Computed values

According to r2SCAN, a random alloy of Mg0.25Zn0.75WO4 (P2/c) has an alloy formation energy relative to the end members of -0.2 meV/atom, an enthalpic interaction parameter of -0.006 eV per shared site, a crystal density of 7.66 g/cc and a unit-cell volume increase over the Vegard value of 0.0 %. At the r2SCAN level, a random alloy of Ni0.75Pd0.25Si (Pnma) shows an alloy formation energy relative to the end members of 25.7 meV/atom, an enthalpic interaction parameter of 0.275 eV per shared site, a crystal density of 6.47 g/cc and a unit-cell volume increase over the Vegard value of 0.6 %. At the r2SCAN+U level, a randomly substituted solid solution of V0.25Ti0.75O2 (C2/m) shows an alloy formation energy relative to the end members of 5.4 meV/atom, an enthalpic interaction parameter of 0.087 eV per shared site, a net spin magnetization of 0.08 μ_B/atom, a crystal density of 3.77 g/cc and a unit-cell volume increase over the Vegard value of 0.2 %. At the r2SCAN level, a random alloy of ZnSiAs1.781P0.219 (I-42d) shows an alloy formation energy relative to the end members of 2.6 meV/atom, an enthalpic interaction parameter of 0.054 eV per shared site, a crystal density of 4.58 g/cc and a unit-cell volume increase over the Vegard value of 0.0 %. At the r2SCAN level, a randomly substituted solid solution of Ge0.973C0.027 (Fd-3m) shows an alloy formation energy relative to the end members of 63.2 meV/atom, an enthalpic interaction parameter of 2.381 eV per shared site, a crystal density of 5.33 g/cc and a unit-cell volume increase over the Vegard value of 0.0 %. According to r2SCAN+U, a random alloy of V1.25Fe0.75O3 (R-3c) has an alloy formation energy relative to the end members of 6.6 meV/atom, an enthalpic interaction parameter of 0.071 eV per shared site, a crystal density of 5.02 g/cc and a unit-cell volume increase over the Vegard value of 0.1 %. At the r2SCAN level, a randomly substituted solid solution of MgSi0.875Ge0.125P2 (I-42d) shows an alloy formation energy relative to the end members of 0.3 meV/atom, an enthalpic interaction parameter of 0.013 eV per shared site, a crystal density of 2.37 g/cc and a unit-cell volume increase over the Vegard value of 0.0 %. At the r2SCAN level, a randomly substituted solid solution of TiCrAlC (P6_3/mmc) shows an alloy formation energy relative to the end members of 29.8 meV/atom, an enthalpic interaction parameter of 0.239 eV per shared site, a net spin magnetization of 0.00 μ_B/atom, a crystal density of 4.63 g/cc and a unit-cell volume increase over the Vegard value of -0.6 %. At the r2SCAN level, a randomly substituted solid solution of (V0.25Nb0.75)2O5 (C2/c) shows an alloy formation energy relative to the end members of 10.2 meV/atom, an enthalpic interaction parameter of 0.191 eV per shared site, a crystal density of 4.99 g/cc and a unit-cell volume increase over the Vegard value of 0.5 %. At the r2SCAN level, a randomly substituted solid solution of (Y0.625Lu0.375)2O3 (Ia-3) shows an alloy formation energy relative to the end members of 2.7 meV/atom, an enthalpic interaction parameter of 0.029 eV per shared site, a crystal density of 6.63 g/cc and a unit-cell volume increase over the Vegard value of 0.0 %. At the r2SCAN level, a randomly substituted solid solution of (Ti0.25Zr0.75)2S (Pnnm) shows an alloy formation energy relative to the end members of 28.3 meV/atom, an enthalpic interaction parameter of 0.227 eV per shared site, a crystal density of 6.02 g/cc and a unit-cell volume increase over the Vegard value of 0.8 %. At the r2SCAN level, a randomly substituted solid solution of Ga0.933Ru0.067As (F-43m) shows an alloy formation energy relative to the end members of 30.4 meV/atom, an enthalpic interaction parameter of 0.978 eV per shared site, a net spin magnetization of 0.00 μ_B/atom, a crystal density of 5.39 g/cc and a unit-cell volume increase over the Vegard value of 0.3 %. According to r2SCAN, a randomly substituted solid solution of Ba0.75Ca0.25Zn2Si2 (I4/mmm) has an alloy formation energy relative to the end members of 8.6 meV/atom, an enthalpic interaction parameter of 0.229 eV per shared site, a crystal density of 5.02 g/cc and a unit-cell volume increase over the Vegard value of 0.2 %. According to r2SCAN+rVV10, a randomly substituted solid solution of Si(S0.25Se0.75)2 (Ibam) has an alloy formation energy relative to the end members of 3.2 meV/atom, an enthalpic interaction parameter of 0.025 eV per shared site, a crystal density of 3.31 g/cc and a unit-cell volume increase over the Vegard value of 0.4 %. According to r2SCAN, a randomly substituted solid solution of Ag0.367Cu0.633AlO2 (R-3m) has an alloy formation energy relative to the end members of 12.6 meV/atom, an enthalpic interaction parameter of 0.217 eV per shared site, a crystal density of 5.60 g/cc and a unit-cell volume increase over the Vegard value of -0.1 %. According to r2SCAN, a random alloy of NiAl0.233Ga0.767 (Pm-3m) has an alloy formation energy relative to the end members of -1.6 meV/atom, an enthalpic interaction parameter of -0.017 eV per shared site, a crystal density of 8.29 g/cc and a unit-cell volume increase over the Vegard value of -0.1 %. According to r2SCAN, a randomly substituted solid solution of Sc2GeSiO7 (C2/m) has an alloy formation energy relative to the end members of 4.4 meV/atom, an enthalpic interaction parameter of 0.096 eV per shared site, a crystal density of 3.82 g/cc and a unit-cell volume increase over the Vegard value of -0.1 %. According to r2SCAN+rVV10, a randomly substituted solid solution of W0.641Sn0.359S2 (R3m) (remark: The semilocal gap was 0.05 eV narrower at other k-points than at the end members' valleys, so the gap is too wide by about that) has an alloy formation energy relative to the end members of 172.8 meV/atom, an enthalpic interaction parameter of 2.253 eV per shared site, a crystal density of 6.19 g/cc and a unit-cell volume increase over the Vegard value of 2.1 %. According to r2SCAN+rVV10, a randomly substituted solid solution of (Bi0.875Fe0.125)2S3 (P1) (remark: The cell didn't keep the structure that is given, since its atoms moved up to 1.2 Å from their sites, so its values are those of a distorted form) has an alloy formation energy relative to the end members of 40.9 meV/atom, an enthalpic interaction parameter of 0.935 eV per shared site, a crystal density of 6.12 g/cc and a unit-cell volume increase over the Vegard value of 5.4 %. According to r2SCAN+rVV10, a random alloy of Mo0.943W0.057Se2 (R3m) has an alloy formation energy relative to the end members of -0.3 meV/atom, an enthalpic interaction parameter of -0.017 eV per shared site, a crystal density of 6.93 g/cc and a unit-cell volume increase over the Vegard value of 0.1 %. At the r2SCAN level, a random alloy of Ti0.75Ir0.25O2 (Pbca) shows an alloy formation energy relative to the end members of 33.2 meV/atom, an enthalpic interaction parameter of 0.531 eV per shared site, a crystal density of 5.89 g/cc and a unit-cell volume increase over the Vegard value of 0.2 %. According to r2SCAN, a randomly substituted solid solution of Cu3AsSSe3 (I-42m) has an alloy formation energy relative to the end members of 5.2 meV/atom, an enthalpic interaction parameter of 0.056 eV per shared site, a crystal density of 5.40 g/cc and a unit-cell volume increase over the Vegard value of 0.1 %. According to r2SCAN+rVV10, a randomly substituted solid solution of Bi2Te2.267Se0.733 (R-3m) has an alloy formation energy relative to the end members of 8.6 meV/atom, an enthalpic interaction parameter of 0.077 eV per shared site, a crystal density of 7.55 g/cc and a unit-cell volume increase over the Vegard value of 0.4 %. According to r2SCAN, a randomly substituted solid solution of La3Ni2Rh2Ge4 (Immm) has an alloy formation energy relative to the end members of 12.0 meV/atom, an enthalpic interaction parameter of 0.132 eV per shared site, a crystal density of 7.80 g/cc and a unit-cell volume increase over the Vegard value of 0.2 %.